DFT results

ordered Hg0.2Zn0.8Se0.2Te0.8 (Cm) (at 4.5 GPa) was studied in HSE06 hybrid DFT, where its calculated band gap equals 1.6 eV.

TlPtSbO6 (P312) was studied in TM, where its calculated band gap equals 0.2 eV.